Simulation summary

Ti4Nb3In [P4/mmm, no. 123]; r2SCAN; net magnetization: 0.00 μB/atom
Rb4Nb2Si8O23 [P-1, no. 2]; r2SCAN; shortest Si–O bond length: 1.58 Å; shortest Nb–O bond length: 1.76 Å; shortest Rb–O bond length: 2.92 Å